DFT results

Formula, Case, Theory, Remark, log10(k_Eyring/s⁻¹) per bond at 80 °C with 1 mol/L etchant
splitting of the silicon model compound SiF3-SiH(SiH3)2 at the Si-Si bond by the HF2⁻ anion in water, "3 further explicit waters, etchant at 1 mol/L, associative path", PBE0-D3(BJ)/SMD//B3LYP-D4, this method missed its lab check; the change with temperature is unreliable, 5.2